Simulation summary

formula	symmetry	case	theory	remark	result
otherwise H-covered Si(110)	-	band of the Si-H stretch of SiH bonded to two Cl and Ge (one mode per cell) at the reacting site after the step SiH2Cl2(g) → SiHCl2* + H* (at two bonded surface atoms (bare Ge and bare Ge)), 1.3 nm² cell	PBEsol	not checked against measurements; the product may have lower forms; rough, from few k-points	I$_{IR}$ per cell (in-plane, x + y) 220 km/mol
surface-bound Rh(CF$_{3}$C(O)CC(CF$_{3}$)O) on rhodium (211)	-	-	rev-vdW-DF2	-	max. C-F bond length (adsorbate) 1.36 Å
clean (110)-oriented RuAl surface	-	reacted NO (split into N (on Al and Ru) and O (on Al and Ru)), adsorption density 1.00 nm⁻²	r2SCAN on r2SCAN+rVV10 geometries	other products may be lower	Φ (with adsorbate) 4.98 eV
low-density a-InGaZnO$_{4}$ model with ρ = 4.75 g·cm⁻³	-	O atom (bonded to 1 Ga and 3 Zn; 2.98 Å from the defect) at an O vacancy (charge 0; the missing O was bonded to 1 In, 1 Ga and 1 Zn; nearest metals In at 1.5 Å, Zn at 1.7 Å, Ga at 2.7 Å, Zn at 2.9 Å and Zn at 3.5 Å)	LAK on r2SCAN geometries	such values missed their lab check; a learned potential made the glass; includes a lasting rearrangement of the glass	electric quadrupole coupling constant C_Q of the O-17 nucleus 2.38 MHz
V_N near the SiO$_{2}$/GaN(1-100) interface	-	4.4 Å into the GaN from interface 2, site bonded to 4 Ga	r2SCAN	one site in one model; shallow levels aren't counted	stable charge state at the VBM of GaN 1 e; stable charge state at the CBM of GaN 0.00 e
interstitial F in non-crystalline In-Ga oxide of metal ratio In:Ga = 3:1	-	fluoride site at q = -1, bond lengths F–Ga 2.02 Å, F–In 2.40 and 2.43 Å, Fermi level at the CBM, relative to ½F$_{2}$	HSE06 (relaxed in HSE06)	a learned potential made the glass; not checked against measurements; one site in one model	formation energy of the defect in the -1 charge state -2.47 eV
Si/C co-substituted wurtzite Al$_{0.67}$Sc$_{0.33}$N (4.17% of cation sites Si, 4.17% of anion sites C)	-	fully relaxed, single Al$_{30}$Sc$_{16}$Si$_{2}$C$_{2}$N$_{46}$ SQS, single domain	HSE06	the same calculation in r2SCAN+rVV10 missed its lab check	piezo coefficient d33 20.1 pm/V; piezo coefficient d31 -7.1 pm/V; piezo coefficient d15 -2.1 pm/V; effective thin-film piezoelectric constant d33,f, clamped in plane, along c 11.51 pm/V
Si_In near the a-HfO$_{2}$/a-In$_{3}$GaZn$_{2}$O$_{8}$ interface	-	within non-crystalline In$_{3}$GaZn$_{2}$O$_{8}$, 3.3 Å from interface no. 1	r2SCAN	one site in one model; shallow levels aren't counted	equilibrium charge state over the entire bandgap of amorphous In$_{3}$GaZn$_{2}$O$_{8}$ 1 e
a-HfO$_{2}$ surface, F surface density 6.7 nm⁻²	-	reaction Hf(NMe2)2* + F* + HNMe2(g) → Hf(NMe2)3* + HF(g) at a top Hf atom (originally bonded to 5 F and 1 O), surface unit cell of 1.19 nm²	RPBE//r2SCAN+rVV10	not checked against measurements; one patch of a glass that a learned potential made; the surface is metastable, as it has a lower form	ΔE of ligand uptake 1.76 eV
CrP$_{2}$	C2/m	r2SCAN-relaxed structure, b < c < a	LAK	-	ρλ product (constant mean free path, from the direction-averaged conductivity) 38.1 ×10⁻¹⁶ Ω m²
amorphous In-Ga-Zn oxide (In:Ga:Zn = 10:1:1)	-	O atom (bonded to 2 In and 1 Zn; 3.02 Å from the defect) at an O vacancy holding two H (charge 0; as two H on metals; the missing O was bonded to 3 In; nearest metals In at 1.7 Å, In at 2.3 Å, In at 2.3 Å, In at 3.1 Å and In at 3.6 Å)	HSE06 on r2SCAN geometries	such values missed their lab check; a learned potential made the glass	electric quadrupole coupling constant C_Q of the O-17 nucleus 4.93 MHz
NO* on Si-terminated CoSi$_{2}$(111)	-	-	rev-vdW-DF2	-	shortest interfacial N–Si bond, adsorbate N to surface Si 1.84 Å; shortest interfacial N–Co bond, adsorbate N to surface Co 1.84 Å; shortest interfacial O–Si bond, adsorbate O to surface Si 1.81 Å; d(N–O) in the adsorbate 1.38 Å
gaseous In(MeCp)Me2	-	name: dimethyl(methylcyclopentadienyl)indium	ωB97M-V//ωB97X-D3(BJ)	-	E(cation, optimized) − E(cation, neutral geometry) -0.60 eV
clean W(110)	-	reaction Mo(PhEt)2 → C16H19Mo* + H* (by C-H scission; Mo(PhEt)2 = bis(ethylbenzene)molybdenum) at a full inhibitor layer of ethanol (bound by EtOH → C2H5O* + ½ H2; 6.7 per nm²), less one molecule per cell,, 1.48 nm² surface unit cell	r2SCAN+rVV10	an unconfirmed saddle; the inhibitors move aside, over an unknown barrier; the reference layer relaxed to a lower form	d(C–H) of the reacting pair at the TS 1.55 Å; d(H–W) of the reacting pair at the TS 2.06 Å; d(C–W) of the reacting pair at the TS 2.50 Å
Te(SiMe3)2 adsorbed on bare Cu(111)	-	coverage 0.67 per nm², intact	r2SCAN+rVV10	-	closest bonding distance of adsorbate Te to surface Cu 2.67 Å; largest Δd(Si-Te) on adsorption 0.081 Å; largest Δd(Si-C) on adsorption -0.013 Å
atomic Sc adlayer on Al/Sc-terminated Al$_{3}$Sc(111)	-	1.16 nm² surface supercell	rev-vdW-DF2	-	Φ(θ = 0.9 nm⁻²) 3.62 eV; mean net charge per adsorbate from Bader analysis, coverage 0.9 per nm² 0.86 e; Φ(θ = 8.6 nm⁻²) 3.63 eV; mean net charge per adsorbate from Bader analysis, coverage 8.6 per nm² 0.48 e; Φ(θ = 10.3 nm⁻²) 3.72 eV; mean net charge per adsorbate from Bader analysis, coverage 10.3 per nm² 0.38 e